Calculated properties

- ScNb2Co9 (R-3m): r²SCAN occupation n_3d per Sc atom 1.9, scandium 3d band centre (filled states only, Fermi level at zero) -2.46 eV, occupation n_4d per Nb atom 4.4, niobium 4d band centre (filled states only, Fermi level at zero) -2.40 eV, occupation n_3d per Co atom 7.7, cobalt 3d band centre (filled states only, Fermi level at zero) -2.82 eV
- CaY₂Au₄Zn (R3̄m, #166): r²SCAN occupation n_4d per Y atom 2.4, yttrium 4d band centre (filled states only, Fermi level at zero) -2.71 eV, occupation n_5d per Au atom 9.7, gold 5d band centre (filled states only, Fermi level at zero) -4.90 eV, occupation n_3d per Zn atom 10, zinc 3d band centre (filled states only, Fermi level at zero) -7.30 eV